formula & space group & system & method & remark & result & observed \\
\hline
L12 FeNi$_{3}$ & Pm$\bar{3}$m & - & PBE & - & density of states within about 0.2 eV of the Fermi energy 0.772 states/eV per atom; Fermi-surface average of v$_{F}$ 2.851 10⁵ m/s; spin polarisation in the vicinity of the Fermi level -60.17 %; G$_{VRH}$ 95.21 GPa; polycrystalline Young's modulus (Hill) 245.6 GPa; single-crystal elastic constant C11 275.8 GPa & C11 246 GPa (298 K) \\
rock-salt VN & Fm-3m & on the lattice of VO & PBE & - & density of states within about 0.2 eV of the Fermi energy 0.931 states/eV per atom; Fermi-surface average of v$_{F}$ 4.045 10⁵ m/s; maximum spin magnetic moment on a single atom 0.000 μB & - \\
ordered PdNiSe0.5S0.5Te & P3m1 & - & PBE & - & density of states within about 0.2 eV of the Fermi energy 0.585 states/eV per atom & - \\
B2 AlNi & - & -1% uniaxial strain along [111] & PBE & - & density of states within about 0.2 eV of the Fermi energy 0.421 states/eV per atom; Fermi-surface average of v$_{F}$ 7.291 10⁵ m/s; E$_{strain}$ 1.145 meV per atom; uniaxial tensile stress (negative in compression) -2.976 GPa & - \\
delta′-Ti$_{2}$N & - & at 2.5 GPa & PBE & - & density of states within about 0.2 eV of the Fermi energy 0.422 states/eV per atom & - \\
NiPdPt$_{2}$Ge$_{4}$ & Pm & at 1.5 GPa & WC & - & density of states within about 0.2 eV of the Fermi energy 0.297 states/eV per atom & - \\
NbGeSb & P4/nmm & - & AM05 & - & density of states within about 0.2 eV of the Fermi energy 0.261 states/eV per atom & - \\
WSiC2 & P3m1 & -0.5% uniaxial strain along [11-20] & LDA & - & density of states within about 0.2 eV of the Fermi energy 0.327 states/eV per atom & - \\
Hf2Zr2C3N & R-3m & +2.4% biaxial strain in the (0001) plane, other dimensions held & LDA & - & density of states within about 0.2 eV of the Fermi energy 0.165 states/eV per atom & - \\
rutile NbO$_{2}$ & P4$_{2}$/mnm & - & PBE & - & density of states within about 0.2 eV of the Fermi energy 0.523 states/eV per atom & - \\
SnVS$_{3}$Se & P3m1 & -2.4% uniaxial strain along [1-100] & PBE+D3(BJ) & - & density of states within about 0.2 eV of the Fermi energy 0.351 states/eV per atom; spin polarisation in the vicinity of the Fermi level 74.92 %; maximum spin magnetic moment on a single atom 1.183 μB; E$_{strain}$ 3.382 meV per atom; uniaxial tensile stress (negative in compression) -2.256 GPa & - \\
WC & P6$_{3}$/mmc & on the lattice of HfC & PBE & - & density of states within about 0.2 eV of the Fermi energy 0.594 states/eV per atom & - \\
beta-Sn & - & - & PBE & - & density of states within about 0.2 eV of the Fermi energy 0.505 states/eV per atom; Fermi-surface average of v$_{F}$ 12.30 10⁵ m/s; direction-averaged ω$_{p}$ 8.893 eV; ab-plane unscreened plasma frequency 9.223 eV; unscreened plasma frequency along c 8.195 eV; directionally averaged resistivity–mean free path product 8.415 10⁻¹⁶ Ω m² & - \\
InAg & P4mm & started as Cmm2 & PBE & doubtful & density of states within about 0.2 eV of the Fermi energy 0.359 states/eV per atom & - \\
WC-type NbN & P-6m2 & - & PBEsol & - & density of states within about 0.2 eV of the Fermi energy 0.127 states/eV per atom & - \\
TaPbS2 & P63/mmc & -2.4% biaxial strain in the (0001) plane & SCAN & - & density of states within about 0.2 eV of the Fermi energy 0.346 states/eV per atom & - \\
Ru3Si & Fm-3m & - & LDA (VWN) & - & density of states within about 0.2 eV of the Fermi energy 1.492 states/eV per atom; Fermi-surface average of v$_{F}$ 2.197 10⁵ m/s; spin polarisation in the vicinity of the Fermi level 8.47 %; maximum spin magnetic moment on a single atom 0.753 μB & - \\
TiPdSi2 & Pmn21 & -0.5% uniaxial strain along [001] & PBEsol & - & density of states within about 0.2 eV of the Fermi energy 0.423 states/eV per atom; E$_{strain}$ 0.275 meV per atom; uniaxial tensile stress (negative in compression) -1.090 GPa & - \\
MnW$_{3}$ & R$\bar{3}$m & on the lattice of W3Re & r2SCAN & - & density of states within about 0.2 eV of the Fermi energy 0.806 states/eV per atom; Fermi-surface average of v$_{F}$ 4.137 10⁵ m/s; spin polarisation in the vicinity of the Fermi level 27.23 %; maximum spin magnetic moment on a single atom 3.141 μB & - \\
Rh$_{2}$Sb & Fm$\bar{3}$m & - & r2SCAN & - & density of states within about 0.2 eV of the Fermi energy 0.403 states/eV per atom; Fermi-surface average of v$_{F}$ 7.325 10⁵ m/s; G$_{VRH}$ 56.69 GPa; polycrystalline Young's modulus (Hill) 153.7 GPa; single-crystal elastic constant C11 265.2 GPa; single-crystal elastic constant C12 132.6 GPa & - \\
TiHf & Pmm2 & - & BLYP & - & density of states within about 0.2 eV of the Fermi energy 0.975 states/eV per atom & - \\
rock-salt TiN & Fm$\bar{3}$m & -1.2% uniaxial strain along [111] & TPSS & - & density of states within about 0.2 eV of the Fermi energy 0.414 states/eV per atom; Fermi-surface average of v$_{F}$ 7.153 10⁵ m/s; E$_{strain}$ 2.014 meV per atom; uniaxial tensile stress (negative in compression) -4.973 GPa & - \\
NiPtCoFe & Pmmm & - & RPBE & - & density of states within about 0.2 eV of the Fermi energy 0.671 states/eV per atom; spin polarisation in the vicinity of the Fermi level -43.27 %; maximum spin magnetic moment on a single atom 2.894 μB & - \\
SnTaS$_{2}$ & P6$_{3}$/mmc & - & WC & - & density of states within about 0.2 eV of the Fermi energy 0.292 states/eV per atom & - \\
NbVCSi & R3m & - & AM05 & - & density of states within about 0.2 eV of the Fermi energy 0.896 states/eV per atom; Fermi-surface average of v$_{F}$ 3.499 10⁵ m/s & - \\
SnPbCd$_{2}$S$_{4}$ & Cmmm & - & PBE & - & density of states within about 0.2 eV of the Fermi energy 0.169 states/eV per atom & - \\
VAsBr & P3m1 & +2% uniaxial strain along [1-100] & r2SCAN+rVV10 & - & density of states within about 0.2 eV of the Fermi energy 0.529 states/eV per atom; Fermi-surface average of v$_{F}$ 1.527 10⁵ m/s; spin polarisation in the vicinity of the Fermi level 78.72 %; maximum spin magnetic moment on a single atom 1.113 μB & - \\
NiPdPtFe & Pmmm & - & r2SCAN & - & density of states within about 0.2 eV of the Fermi energy 0.628 states/eV per atom; Fermi-surface average of v$_{F}$ 3.716 10⁵ m/s; spin polarisation in the vicinity of the Fermi level -59.15 %; maximum spin magnetic moment on a single atom 3.452 μB & - \\
PdMn$_{3}$ & Pmm2 & - & PBE & - & density of states within about 0.2 eV of the Fermi energy 1.249 states/eV per atom; Fermi-surface average of v$_{F}$ 2.288 10⁵ m/s & - \\
NiSi2 & Fm-3m & - & vdW-DF-cx & - & density of states within about 0.2 eV of the Fermi energy 0.297 states/eV per atom; Fermi-surface average of v$_{F}$ 6.912 10⁵ m/s; G$_{VRH}$ 49.82 GPa; polycrystalline Young's modulus (Hill) 134.1 GPa; single-crystal elastic constant C11 186.1 GPa; single-crystal elastic constant C12 124.7 GPa & - \\
Nb$_{4}$HfC$_{5}$ & R$\bar{3}$m & +2.4% biaxial strain in the (0001) plane & vdW-DF-C09 & doubtful & density of states within about 0.2 eV of the Fermi energy 0.241 states/eV per atom & - \\
Zn$_{3}$Pt$_{3}$Sb$_{2}$ & Pmm2 & at 2 GPa & optB88-vdW & doubtful: it relaxed to a cell whose proportions differ from the given one's by over 8% & density of states within about 0.2 eV of the Fermi energy 0.375 states/eV per atom & - \\